Compound & Space group & Case & Method & Average transverse strain [%] \\
\hline
Sn3HfS3Se5 & P3m1 & +1% uniaxial strain along [11-20] & r²SCAN+D3(BJ) & -0.258 \\